compound & symmetry & system & method & remark & result \\
\hline
trigonal Ni₂HfAs₂ & #164 & neutral As monovacancy (V_As), calculated in a cell of 30 atoms & r²SCAN & - & density of states N(E) averaged over approximately E_F ± 0.4 eV 0.610 states/eV per atom \\
AgAlS2 & R-3m & (10-10) surface, 10.1 Å film & r²SCAN & - & IP 5.55 eV \\
tetragonal Zn₂AuBaSi & #107 & - & LDA & - & volume per atom 20.0 A^3/atom \\
rhombohedral Hf₃Y₅N₈ & #166 & neutral N monovacancy (V_N) (next to 3 Hf and 3 Y), 32 atoms per supercell, pure elements as reference & PET-MAD-S 1.6 (machine-learned potential) & - & E_form 4.49 eV \\
monoclinic TiAsS₄ & #10 & - & HSE06+D3(BJ) & doubtful: it includes the strain energy of another functional's geometry & enthalpy of formation -0.77 eV/atom \\
hexagonal PbKP & #186 & - & HSE06 & - & enthalpy of formation -0.31 eV/atom \\
monoclinic Hf₂Cu₂In₂SeS₅ & #6 & - & PET-OMat-S (machine-learned potential) & - & volume per atom 22.8 A^3/atom \\
cubic SnCr₄S₈ & #216 & (001) surface plane, 10.0 Å thick film & LDA & - & net magnetization 0.89 μ_B/atom \\
ScZr3Zn8 & P3m1 & Hf substituting for Zr (next to 12 Zn and 4 Zr), 1 in 9 & r²SCAN & - & density of states N(E) averaged over approximately E_F ± 0.4 eV 0.866 states/eV per atom \\
rhombohedral Ga₇Te₁₀ & #155 & Cd substitutional on Te (Cd_Te) (site 1 of 5), on 1 of 20 sublattice sites & optB86b-vdW & doubtful: it includes the strain energy of another functional's geometry & substitution energy 1.91 eV \\
Sn₂InNi₂ & - & (100) surface slab, t_film ≈ 9 Å, surface ∥ parent {100}_tet, Sb replacing the outermost Sn & HSE06 & - & theoretical band-gap energy 0.00 eV \\
tetragonal Nb₄Ta & #87 & - & HSE03 & - & density of states N(E) averaged over approximately E_F ± 0.4 eV 1.247 states/eV per atom \\
monoclinic ZnSeF & #5 & (100) surface plane, 17.0 Å thick film & HSEsol & doubtful: it includes the strain energy of another functional's geometry & surface energy 0.34 J/m^2 \\
cubic PtCs₂I₆ & #225 & neutral Pt self-interstitial (Ptᵢ), calculated in a cell of 36 atoms & LDA & doubtful & M_tot per cell 0.222 μB; maximum site-projected spin moment 0.029 μB \\
tetragonal Au₂Pd₂V & #139 & (110) surface plane, 7.8 Å thick film & r2SCAN+SOC & - & density of states N(E) averaged over approximately E_F ± 0.2 eV 0.664 states/eV per atom \\
monoclinic Hf₃BSe₃ & #11 & (010) surface plane, 7.1 Å thick film & HSE06 & doubtful & theoretical band-gap energy 0.22 eV \\
orthorhombic AlGaMnO₄ & #63 & neutral Al-on-Ga antisite defect (Al_Ga), calculated in a cell of 28 atoms & PBEsol+DMFT & not the ground state & largest paramagnetic-state d-shell local moment at long times 4.867 μB; largest instantaneous d-shell moment m_inst 4.880 μB \\
monoclinic Al₈Cu₂Co & #12 & (001) surface plane, 5.0 Å thick film & PBEsol & - & surface energy 1.21 J/m^2 \\
Mg3Pb5S8 & Amm2 & Be substituting for Mg (site 1 of 2), 1 in 6 & mBEEF & - & theoretical maximum bandgap in the neighbourhood of the Fermi energy 1.789 eV; theoretical gap between the highest occupied and lowest unoccupied levels 1.789 eV \\
Ca5Si2Bi & Fmmm & neutral Ca vacancy (9-fold site), 32-atom cell & r²SCAN & - & density of states N(E) averaged over approximately E_F ± 0.4 eV 0.245 states/eV per atom \\
tetragonal Ga₂CuPd₃ & #123 & - & TM & - & theoretical band-gap energy 0.00 eV \\
TaSnSe2 & P63/mmc & Hf substituting for Ta, 1 in 8 & LDA & - & density of states N(E) averaged over approximately E_F ± 0.4 eV 0.448 states/eV per atom \\
monoclinic MnV₂Br₆ & #12 & 2D form, layer number N = 1 & rVV10 & not the ground state; doubtful & reciprocal of the direction-averaged inverse hole effective mass 4.361 m_0 \\
monoclinic RuTl₂Cl₂Br₄ & #12 & - & HSE06 & - & theoretical band-gap energy 1.07 eV \\